Calculations on the band of the Si-O stretch of OH bonded to Si (mixed with the bend of OH bonded to Si; motion of the slab's own bonds; 8 modes per cell) at the reacting site before the step O-H* + HfI4 → O-HfI3* + HI on α-cristobalite SiO2(101) with 4.9 single silanols per nm² (1.6 nm² cell) with rev-vdW-DF2 (remark: such values missed their lab check in r2SCAN+rVV10) yield an intensity-weighted band centre (harmonic) of 898 cm-1.